Q: What does optB88-vdW give for In₂Ga₄Te₃SSe₂ (Cm, monoclinic) (remark: doubtful: it includes the strain energy of another functional's geometry)?
A: The formation energy is -0.4 eV/atom.

Task: estimate the r²SCAN result for the (001) surface of Sc3As2S (Immm) (11.3 Å film).
Answer: mean distance to the nearest neighbour 2.642 Å, distance between the film's outermost nuclei 9.818 Å and shortest distance between two atoms 2.525 Å

Task: estimate the PET-OMat-S (machine-learned potential) result for Ca3RhSn3 (C2/m).
Answer: shear modulus (Hill average) 19.48 GPa, Young's modulus (Hill average) 51.36 GPa, Poisson's ratio (Hill average) 0.318, longitudinal speed of sound in a polycrystal 3.812 km/s, transverse speed of sound in a polycrystal 1.968 km/s and elastic Debye temperature 217.8 K

Task: estimate the r²SCAN result for a (110)-oriented surface of NbMo₂ (I4/mmm, tetragonal) (6.7 Å thick film).
Answer: surface energy 3.0 J/m2

Q: What does vdW-DF-cx give for Se substituting for P in As5P (Aem2) (1 in 6) (remark: doubtful: it includes the strain energy of another functional's geometry)?
A: The substitution energy is 0.1 eV.

Q: What does r2SCAN+SOC give for a (100)-oriented surface of V₃PtN (C2/m, monoclinic) (17.6 Å thick film) (remark: doubtful: it includes the strain energy of another functional's geometry)?
A: The surface energy is 2.7 J/m2.

Task: estimate the AM05 result for a neutral Ti vacancy in La₅Ti₂O₁₂ (C2/m, monoclinic) (38-atom supercell, referenced to the pure elements) (remark: doubtful: it includes the strain energy of another functional's geometry).
Answer: formation energy 15.2 eV

Task: estimate the r²SCAN result for Sr₄Sn₄O₁₁ (Pm, monoclinic).
Answer: lattice constant a 5.796 Å, lattice constant b 7.876 Å and lattice constant c 5.825 Å